DFT results

When orthorhombic W₃NbTa₂ in Cmmm is calculated with MACE-MPA-0 (machine-learned potential), the energy of formation is -0.07 eV per atom.